Simulation summary

Formula & Symmetry & Theory & Average volume per atom [A^3/atom] \\
\hline
NbSeF2 & P-1 & r2SCAN+rVV10 & 19.2 \\